Calculated properties

Calculations on ZrSnTe4 (space group P-3m1) with r2SCAN+D3(BJ) yield a unit-cell parameter a of 4.052 Å and a lattice parameter c of 13.46 Å.

With r2SCAN+D3(BJ), we obtain for W$_3$MoS$_4$Se$_4$ (space group Pm) a formation energy of -0.82 eV atom⁻¹.

With GGA-PBE, we obtain for substitutional Sb on the Si site (next to 3 Co, 6 Ru and 2 Si) in RuCoSi (ruthenium cobalt silicide) (space group P$\bar{6}$2m) (substituted fraction x = 1/9) a N(E) within ~0.4 eV of E$_F$ of 1.069 states/eV per atom, a spin polarisation near the Fermi level of -46.16 %, a total magnetic moment per cell of 15.44 Bohr magnetons and a largest atomic spin magnetic moment of 1.364 Bohr magnetons.

Calculations on the (100) surface plane of MgZnO$_2$ (magnesium zinc oxide) (space group Pmn2$_1$) (slab thickness = 5.0 Å) with GGA-PBE yield a valence band maximum below the vacuum level of 5.67 eV.

Calculations on Zr$_2$Si$_3$Ge (space group Pm) with MACE-MPA-0 (machine-learned potential) yield a ZrGe$_2$–ZrSi$_2$ mixing energy (Cmcm endmembers as reference) of 2.533 meV atom⁻¹.

With GGA-PBE, we obtain for LuScSbBi (space group R3m) a N(E) within ~0.2 eV of E$_F$ of 0.177 states/eV per atom and an average electron speed at the Fermi level of 6.656 10⁵ m/s.

With GGA-PBE, we obtain for substitutional Ru on the Os site in OsAgS$_3$ (osmium silver sulfide) (space group R3c) (substituted fraction x = 1/6) a substitutional energy of -0.52 eV.

Calculations on BaSe$_2$ (barium selenide) (space group C2/c) with HSE06@PBE yield a theoretical VBM–CBM gap of 1.61 eV.